Simulation summary

| Compound | Space group | Case | Method | Result |
|---|---|---|---|---|
| C3H3O3N7 | P-1 | Ge on N's site | the study of a defect (r²SCAN+rVV10, against HSE06's band edges) | defect's formation energy in mid-gap, under the growth that favours it 3.04 eV |
| ordered In<sub>0.25</sub>Al<sub>0.75</sub>Sb | P-43m, #215 | Cr substituting for In (Cr<sub>In</sub>) | the study of a defect (r²SCAN+rVV10, against HSE06's band edges) | defect's formation energy in mid-gap, under the growth that favours it 1.50 eV |
| AgGaTeS | Cc | Bi on Te's site | the study of a defect (r²SCAN+rVV10, against HSE06's band edges) | defect's formation energy in mid-gap, under the growth that favours it 1.57 eV |
| MoCu<sub>2</sub>O<sub>4</sub> | Fddd, #70 | Ge substituting for Mo (Ge<sub>Mo</sub>) | the study of a defect (r²SCAN, against HSE06's band edges, with one trapped carrier's self-interaction removed) | defect's formation energy in mid-gap, under the growth that favours it 1.45 eV |
| GaCdCuS<sub>3</sub> | Cm, #8 | S-site vacancy (V<sub>S</sub>) | the study of a defect (r²SCAN, against HSE06's band edges) | defect's formation energy in mid-gap, under the growth that favours it 1.12 eV |
| Sc<sub>2</sub>Te<sub>3</sub> | Fddd, #70 | Na interstitial (Na<sub>i</sub>) | the study of a defect (r²SCAN+rVV10, against HSE06's band edges) | defect's formation energy in mid-gap, under the growth that favours it -0.01 eV; interstitial's formation energy in mid-gap, from its element -1.41 eV |
| Bi2Mg4O9 | P-3c1 | interstitial Li | the study of a defect (r²SCAN, against HSE06's band edges) | defect's formation energy in mid-gap, under the growth that favours it -0.20 eV; interstitial's formation energy in mid-gap, from its element -3.50 eV |
| BiY<sub>3</sub>O<sub>6</sub> | R-3, #148 | Zr substituting for Y (Zr<sub>Y</sub>) | the study of a defect (r²SCAN, against HSE06's band edges) | defect's formation energy in mid-gap, under the growth that favours it 1.28 eV |
| pyrite-type GeN2 | Pa-3 | Si on Ge's site | the study of a defect (r²SCAN, against HSE06's band edges) | defect's formation energy in mid-gap, under the growth that favours it 0.33 eV |
| BaTe<sub>2</sub>O<sub>6</sub> | Cmcm, #63 | Ti substituting for Te (Ti<sub>Te</sub>) | the study of a defect (r²SCAN, against HSE06's band edges, with one trapped carrier's self-interaction removed) | defect's formation energy in mid-gap, under the growth that favours it 1.28 eV; defect's formation energy in mid-gap on its cheapest site, under the growth that favours it 1.02 eV |
| SrZn7O8 | P3m1 | O vacancy | the study of a defect (r²SCAN, against HSE06's band edges) | defect's formation energy in mid-gap, under the growth that favours it -1.01 eV |
| Ga3AlN4 | Cm | Ni on Al's site | the study of a defect (r²SCAN, against HSE06's band edges) | defect's formation energy in mid-gap, under the growth that favours it 3.39 eV |